Calculated properties

vdW-DF3-opt1 gives Mg2Pd3Sb [P-3m1] (remark: doubtful: it includes the strain energy of another functional's geometry) a ΔH_f of -0.64 eV atom⁻¹.
SevenNet-0 (machine-learned potential) gives Ce2Pt5RhB2 [I4/mmm] a ΔH_f of -0.72 eV atom⁻¹.